| compound | system | theory | remark | internal I-Si bond length of the adsorbate [angstrom] | internal Si-H bond length of the adsorbate [angstrom] |
|---|---|---|---|---|---|
| SiH2I2 adsorbed on Si-terminated C54-TiSi2(111) precovered with 5.9 I per nm² | 1.36 nm² cell | rev-vdW-DF2 | the layer has a lower arrangement that the search missed | 2.46 | 1.49 |